Computed values

Within GGA-PBEsol, ReW2NbS8 [Pmm2, No. 25] (uniaxial ε_[001] = +1.6%, ε⊥ = 0) (remark: doubtful) is found to have a mean electron mass of 0.70 m_e.
In experiments on ZnO (P63mc), the band gap is 3.44 eV. wurtzite ZnO [P63mc] was studied in LDA (VWN), where its calculated smallest direct gap equals 0.745 eV.
Al2NiMn [P4/mmm, No. 123] was studied in MACE-MPA-0 (machine-learned potential), where its volume equals 12.6 Å³/atom.
In the lab, Si3N4 (amorphous) shows a band gap of 5.0 eV (298 K). β-Si3N4 was studied in HSE, where its calculated band gap equals 5.78 eV.
W2GeSi3 [I41md] (-1% uniaxial strain along [001]) was studied in MACE-MPA-0 (machine-learned potential), where its volume equals 13.8 Å³/atom.
Within GGA-PBEsol, In2BSbAs2 [Imm2, No. 44] (remark: without LO-TO splitting) is found to have a top optical phonon of 590 cm-1.
Within GGA-PBEsol, PbMgO3 [Pm-3m, No. 221] is found to have a volume of 14.5 Å³/atom.
Within GGA-PBE, Co3Sm2Ge5 [C2/c, No. 15] is found to have an energy of formation of -0.59 eV/atom.
Within r²SCAN, ordered Na0.25Rb0.75H [Pmmm, No. 47] (ordered, space group Pmm2) is found to have a volume of 23.8 Å³/atom.
PtPdNi2 [C2/m] (-2% uniaxial strain along [100]) was studied in GGA-PBEsol, where its net moment equals 0.51 μB/atom.
Within GGA-PBEsol, Ag3LaBa2O6 [P4/mmm, No. 123] ((110) biaxial strain, ε = +1.5%) is found to have an energy relative to the unstrained cell of 2.799 meV/atom and a mean in-plane stress, positive in tension of 1.880 GPa.
Within AM05, TiNbSr2O6 [P4/mmm, No. 123] (uniaxial strain ∥ [001]: +0.8%) is found to have a density of states within about 0.2 eV of the Fermi level of 0.199 states/eV per atom.
Ge2Al2Te5 [P-3m1, No. 164] (pressure: 4 GPa) was studied in DFT-LDA, where its calculated band gap equals 0.00 eV.
Experiment gives CrSi2 (P6222) a smallest direct gap of 0.67 eV (optical absorption). C40 CrSi2 was studied in GW (G0W0 from PBE), where its calculated smallest direct gap equals 0.677 eV.
Within MACE-MPA-0 (machine-learned potential), Nb3V3Sn2 [R32] (+1.6% biaxial strain in the (0001) plane) is found to have an energy relative to the unstrained cell of 5.812 meV/atom and a mean in-plane stress, positive in tension of 3.203 GPa.
MnVZrSc [Pmmm, No. 47] (applied [100]–[010] shear of +6.75%) was studied in SevenNet-l3i5 (machine-learned potential) (remark: not the ground state), where its energy relative to the unstrained cell equals 5.330 meV/atom and its shear stress equals 1.474 GPa.